Calculated properties

Compound  Space group  System  Theory  Remark  Result
Cr2 Mo1 N4 V1  P-6m2  -  MACE-MPA-0 (machine-learned potential)  -  modulus of rigidity (Hill average) 141.0 GPa; E_Hill 366.9 GPa; C11 474.1 GPa; C12 182.9 GPa; C13 221.2 GPa; C33 597.3 GPa
Cl6 Ir1 K2 Na1  I4/m  neutral sodium-on-potassium antisite (NaK), 30-atom cell  optB88-vdW  -  computed largest gap near EF 1.616 eV; computed energy of the lowest unoccupied state relative to the highest occupied state 1.616 eV
Al4 As4 In1 P1  Imm2  neutral phosphorus-on-indium antisite (PIn), 50-atom cell, from the pure elements  MACE-MPA-0 (machine-learned potential)  -  defect formation enthalpy ΔHf 1.54 eV
Ge4 Si3 Sn5  P3m1  manganese at the silicon position (MnSi) (next to 3 Ge and 1 Sn), 1 in 9  r2SCAN meta-GGA  doubtful: the moment doesn't fit the electron count, so bands are partly filled on this k-mesh  total magnetization of the cell 3.667 μB; largest on-site spin moment 4.121 μB
Mo1 S2 Se2 Ta1  P3m1  neutral molybdenum-on-selenium antisite (MoSe) (site 1 of 4), 36-atom cell, from the pure elements  PET-MAD-S 1.6 (machine-learned potential)  doubtful: it includes the strain energy of another functional's geometry  defect formation enthalpy ΔHf 4.43 eV
Co2 Ir1 Ni1 Ti8  I4/mmm  -  PET-OMat-S (machine-learned potential)  -  formation energy from the elements -0.41 eV atom⁻¹
Fe2 Mg1  Fd-3m  neutral missing iron atom (VFe), 24-atom cell  DFT (PBEsol)  doubtful  total magnetization of the cell 23.34 μB
In7 P6 Sb1  P1  tellurium at the phosphorus position (TeP) (site 4 of 6), 1 in 12  r2SCAN+SOC  -  computed largest gap near EF 0.347 eV; computed energy of the lowest unoccupied state relative to the highest occupied state 0.000 eV
H6 Os1 Sr2  Fm-3m  (110) facet, 8.0 Å film  HSE06 hybrid DFT  -  computed band-gap energy 2.47 eV
C3 Ge1 Si4  Pm  -  r2SCAN meta-GGA  -  unit-cell edge length a 6.633 Å; lattice parameter b 3.223 Å; lattice parameter c 9.821 Å; density 3.695 g cm⁻³; average nearest-neighbor distance 1.955 Å; angle between the a and c axes of the conventional cell 108.9 deg
Ge2 Mn2 Pr1  I4/mmm  -  DFT (PBEsol)  doubtful  formation energy from the elements -0.45 eV atom⁻¹
Fe1 Ir2 Ni8  C2/m  (110) facet, 10.3 Å film  HSE06 hybrid DFT  -  density of states within about 0.2 eV of the Fermi energy 0.281 states/eV per atom; electron spin polarization in an energy window around EF -8.73 %; largest on-site spin moment 3.437 μB
W2 Zr3  Fmmm  -  r2SCAN meta-GGA  -  computed band-gap energy 0.00 eV
Al2 Pt3  P63/mmc  (0001) facet, 19.4 Å film  HSE06 hybrid DFT  -  density of states within about 0.2 eV of the Fermi energy 0.224 states/eV per atom
Hf1 Pt4 Sb4 Ti2  I-42m  tantalum at the titanium position (TaTi), 1 in 8  r2SCAN meta-GGA  doubtful  computed largest gap near EF 1.056 eV
Ag5 Cu1 Sc6  Immm  neutral missing silver atom (VAg) (next to 6 Ag and 8 Sc), 24-atom cell, from the pure elements  SevenNet-0 (machine-learned potential)  -  defect formation enthalpy ΔHf 1.12 eV